First-principles data

GGA-PBE run on Sn2Si2GeC3 in Fmm2 finished: density = 5.327 g/cm³, mean distance to the nearest neighbour = 2.066 Å, lattice constant a = 6.943 Å, lattice constant b = 7.185 Å, lattice constant c = 10.05 Å, mean distance from Ge to its 4 nearest neighbours = 2.410 Å
PBE+D3(BJ) run on NbS3Se3W2 in #8, 2D slab, 1 layer finished: mean distance to the nearest neighbour = 2.455 Å, height between the outermost atoms = 3.495 Å, lattice constant a = 3.286 Å, lattice constant b = 17.04 Å
r²SCAN run on ordered BeSe0.25S0.75 in #215 finished: static dielectric constant = 7.2
GGA-PBEsol run on intermetallic Mn4Fe8CoNi3 in #107 finished: density of states within about 0.4 eV of the Fermi level = 1.182 states/eV per atom, spin polarisation near the Fermi level = 2.17 %, largest spin moment on one atom = 2.564 μB, energy of mixing from MnFe2Co and MnFe2Ni in the P4mm structure = 2.711 meV/atom
GGA-PBE run on intermetallic KIn4 in #139, point defect Hf_K, 1 in 5 finished: substitution energy = 2.19 eV
PET-OMat-S (machine-learned potential) run on ordered PtSi0.25Ge0.75 in #6 finished: shear modulus (Hill average) = 45.96 GPa, Young's modulus (Hill average) = 125.0 GPa, Poisson's ratio (Hill average) = 0.360
GGA-PBE run on CoO4Zn3 in Pm, no. 6, B substitutional on Zn (site 3 of 3), 1 in 12 finished: net spin moment of the cell = 0.000 μB, largest spin moment on one atom = 2.377 μB
RPBE run on HfSnS4 in P21, (100) surface, 12.4 Å film finished: ionization potential = 6.34 eV
GGA-PBEsol run on Pb5Sb (lead antimonide) in #155, neutral point defect Pb_Sb, 24-atom cell finished: mean outward shift of the defect site's first shell of neighbours = 0.029 Å, largest shift of a host atom = 0.036 Å
WC run on HfSSe in #11, 2D slab, 1 layer (remark: doubtful: it includes the strain energy of another functional's geometry) finished: cleavage energy = 0.02 J/m2
HSEsol run on InGa3Se2S2 in P3m1, neutral S-on-Se antisite (site 1 of 2), 32-atom cell finished: calculated widest gap near the Fermi level = 1.709 eV, calculated gap between filled and empty levels = 1.709 eV
GGA-PBE run on InGa2Al3N6 (indium gallium aluminum nitride) in #8 finished: mean distance from Ga to its 4 nearest neighbours = 1.969 Å
GGA-PBEsol run on BaMnO3 (barium manganese trioxide) in #186, neutral point defect Mn_Ba, 30-atom cell, from the pure elements finished: formation energy = 5.54 eV
GGA-PBE run on hexagonal molybdenum monophosphide, (11-20) face, 8.0 Å film finished: density of states within about 0.2 eV of the Fermi level = 0.929 states/eV per atom
r²SCAN run on D023 TiAl3 in I4/mmm, (100) surface, 5.8 Å film finished: work function = 4.49 eV
PW91 run on clausthalite (lead monoselenide), (001) face, 9.2 Å film finished: ionization potential = 4.41 eV
HSE06 run on NbTe4 (niobium tetratelluride) in #124, (110) face, 9.2 Å film (remark: doubtful: the step to a band edge, which was taken from another method's bands, may not hold here) finished: calculated band gap = 0.00 eV [lab value: bulk NbTe4 (P4/mcc): band gap = 0 eV (metallic, no gap)]
WC run on CN3NbTi3 in #8, (010) face, 4.5 Å film (remark: doubtful: it includes the strain energy of another functional's geometry) finished: surface energy = 3.32 J/m2
PET-OMat-S (machine-learned potential) run on ordered LiCd0.5Zn0.5P in #160, neutral point defect v_P (next to 1 Cd, 4 Li and 3 Zn), 24-atom cell, from the pure elements finished: formation energy = 2.53 eV
GGA-PBE run on Fe2N in Pbcn, (001) surface, 4.7 Å film finished: density of states within about 0.2 eV of the Fermi level = 1.059 states/eV per atom, spin polarisation near the Fermi level = -40.63 %, largest spin moment on one atom = 2.270 μB
PBE0@PBE run on Bi2Sb4Se6Te3 in #12 finished: calculated smallest direct gap = 1.269 eV
PBE+D3(BJ) run on PbF4 (lead(IV) fluoride) in #139, neutral point defect v_F (2-fold site), 25-atom cell, Pb-rich finished: formation energy = 0.43 eV
GGA-PBE run on AsHg2I in #160, (11-20) face, 6.7 Å film finished: electron affinity = 3.76 eV
GGA-PBEsol run on intermetallic PtNiAl3, thin film exposing the (11-20) face, about 8 Å thick finished: work function = 4.75 eV